Simulation summary

LAK ΔSCF on r2SCAN geometries run on amorphous In-Zn-O with In:Zn = 1:1, O atom (of a hydroxyl; neighbours Zn at 2.11 Å (which has 5 O), In at 2.19 Å (6 O), In at 2.40 Å (6 O); H at 0.972 Å; 0.97 Å from the defect) at interstitial H (charge -1; as a hydroxyl; nearest metals Zn at 2.2 Å, Zn at 2.4 Å, In at 2.6 Å, In at 2.6 Å and In at 2.7 Å) (remark: a learned potential made the glass; metals trap two of the electrons, and in HSE06 such forms are almost never as stable as charge +1; includes a lasting rearrangement of the glass; without the cell's charged background, about 0.2 eV higher per unit of positive charge) finished: O 1s core-level shift (CLS) from the mean O binding energy in the pristine film = 0.57 eV
PBEsol (partly with r2SCAN force constants) + T-matrix and Boltzmann transport run on zinc-blende GaAs, Cu_i, defect charge +1, concentration 1e20 cm⁻³, carrier-phonon scattering not included (remark: the same calculation in r2SCAN missed its lab check on dopants that give free carriers; the defect's scattering is probably a little low; rough, as an atom is too loosely held to be harmonic; rough, as it relaxed to another structure than r2SCAN's; that move may be an artifact of one k-point) finished: average rate of phonon scattering by defects at 0.5 THz = 0.12 ns⁻¹, average rate of phonon scattering by defects at 1 THz = 30 ns⁻¹, average rate of phonon scattering by defects at 1.5 THz = 35 ns⁻¹, average rate of phonon scattering by defects at 2 THz = 65 ns⁻¹, average rate of phonon scattering by defects at 3 THz = 73 ns⁻¹, average rate of phonon scattering by defects at 4 THz = 12 ns⁻¹